DFT results

Compound	Symmetry	System	Theory	γ_surf [J m-2]
FeCo5 (110)	P4/mmm, No. 123	10.4 Å film	EAM (force field)	2.0
Ti3Ir2Pd (110)	P4/mmm, No. 123	8.1 Å film	PBEsol	2.2
Co6PdNi	P3m1	(11-20) surface, 6.3 Å film	r2SCAN	2.2
SrTiO3	R-3	(10-11) surface, 4.4 Å film	r2SCAN+D3(BJ)	0.9
SrMoO4 (100)	Cmcm, No. 63	3.8 Å film	r2SCAN	0.3
HfS2 (001)	Fd-3m, No. 227	7.7 Å film	r2SCAN	0.6
PtPdZn4 (110)	C2/m, No. 12	13.4 Å film	r2SCAN	1.3
KLiCu2Cl4 (001)	I222, No. 23	12.0 Å film	SevenNet-l3i5+D3(BJ) (machine-learned potential)	0.2